Calculated properties

Calculations on AuAgIn3Sn in Pmm2 with HSE06 hybrid DFT yield an energy of formation of -0.12 eV/atom.
Calculations on HgZn2S2Te in Imm2 with r2SCAN+SOC (remark: doubtful: it includes the strain energy of another functional's geometry) yield an energy of formation of -0.60 eV/atom.
With PBEsol+DMFT, we obtain for YRuIr in Imma ((001) biaxial strain, ε∥ = +3%, ε⊥ = 0) a largest lasting moment of a d shell in the paramagnet of 0.239 μB, a largest instantaneous moment of a d shell of 1.594 μB and a mass enhancement of the quasiparticles of 1.170.
With DFT-LDA, we obtain for TaNbAsP in Cm a volume of 16.1 Å³/atom.
With PET-OMAD-S (machine-learned potential), we obtain for In3AuP4 in I-42m (remark: doubtful: the cell is unstable against strain in DFT) an elastic constant C44 of 16.27 GPa and a Poisson's ratio (Hill average) of 0.423.
Calculations on PtBiTe in Pmn2_1 ([001] axis strained uniaxially by +2.4%) with DFT (PBEsol) yield a density of states within about 0.2 eV of the Fermi level of 0.537 states/eV per atom, an energy relative to the unstrained cell of 4.284 meV/atom and a uniaxial stress, positive in tension of 2.160 GPa.
Calculations on YSc2AlN4 in R-3m (biaxially strained by -0.8% in the (10-10) plane) with r2SCAN+D3(BJ)-ATM yield an energy relative to the unstrained cell of 2.021 meV/atom and a mean in-plane stress, positive in tension of -3.628 GPa.
Calculations on tetragonal zirconia with DFT (PBEsol) (remark: doubtful) yield an energy of formation of -3.50 eV/atom. In the lab, ZrO2 (phase not stated) shows a formation enthalpy of -1080 kJ/mol (298 K).
Calculations on rhombohedral Sb in R-3m (-3% biaxial strain in the (10-10) plane) with HSE12s yield a density of states within about 0.2 eV of the Fermi level of 0.067 states/eV per atom, an energy relative to the unstrained cell of 9.806 meV/atom and a mean in-plane stress, positive in tension of -1.731 GPa.
With r2SCAN meta-GGA, we obtain for SrCa4CdS6 in C2/m an energy of formation of -2.17 eV/atom.
With PET-OMat-S (machine-learned potential), we obtain for PtAuIn2 in P-3m1 an elastic constant C44 of 24.69 GPa and a Poisson's ratio (Hill average) of 0.361.
Calculations on FeSi-type PdAl (+2.25% shear deformation between [110] and [001]) with MS-PBEl yield a density of states within about 0.2 eV of the Fermi level of 0.259 states/eV per atom.
Calculations on ordered Zr0.5Ti0.5Cl3 in Fm-3m with SevenNet-l3i5 (machine-learned potential) (remark: not the ground state) yield a bulk modulus of 41 GPa.
With PBE0-1/3+SOC, we obtain for Mg3Te2Cl2 in I2_13 (remark: without LO-TO splitting) a top optical phonon of 342 cm-1.
Calculations on In2PbCl6 in R3 (on the lattice of In2PbBr6) with r2SCAN+rVV10 yield a computed smallest direct gap of 3.313 eV.
With r2SCAN+D3(BJ), we obtain for BiAsS3 in Pmn2_1 a mean distance from Bi to its 3 nearest neighbours of 2.676 Å.